According to DFT-PBEsol, ordered Sn0.5Si0.5O2 [#20] (+2% (001) biaxial strain, out-of-plane dimension fixed) has a strain energy of 0.362 meV/atom and a half-trace of the in-plane stress tensor (compression negative) of 0.436 GPa.